Calculated properties

TlTiF4 (#15) by r²SCAN+rVV10 -> formation energy -3.15 eV per atom
CsNiZnP4 (#119) by r²SCAN -> formation energy -0.37 eV per atom
MgSO3·5H2O (#1) by r²SCAN -> formation energy -1.28 eV per atom
Cd2MnUO6 (#15) by PBE+U -> formation energy -2.32 eV per atom